First-principles data

* Ga7NP2As4 [P1], neutral vacant gallium site (Va_Ga) (site 3 of 7), supercell size: 28 atoms, reference: pure elements: GGA-PBEsol formation enthalpy 3.29 eV
* CaNiSb2 [P4/nmm], neutral Sb vacancy (4-fold site), 32-atom cell, from the pure elements: r²SCAN+rVV10 formation enthalpy 2.96 eV